Simulation summary

Formula	Space group	Functional	C_abs/V of a small sphere in water (400–700 nm) [μm²/μm³]	C_abs/V of a small sphere in water (700–1350 nm) [μm²/μm³]
HoRu2SiC	Cmcm	r2SCAN meta-GGA	14	6.9
HfNb₄Mn₅	P4/mmm, no. 123	r2SCAN meta-GGA	7.2	2.6
CaPd₂Ag₄	I4/mmm, no. 139	r2SCAN meta-GGA	27	4.8
LaMgAg₄In₂	R3̄m, no. 166	r2SCAN meta-GGA	21	4.6